First-principles data

Crystal, Space group, Theory, Remark, Crystal elongation from the Wulff construction, Weighted surface energy γ̄ (Wulff shape) [J/m^2], Formation energy ΔE_f for a 5 nm crystallite [eV per atom], ECS sphericity
KSn2Sb2, R-3m, r²SCAN+rVV10, with most of the surface rearranged, 1.22, 0.43, -0.144, 0.94